{"formula": "AlCa₂NbO₆", "sg": "Fm3̄m", "case": "on the lattice of Sr2AlNbO6", "xc": "BEEF-vdW", "calculated band-gap energy [eV]": 3.0}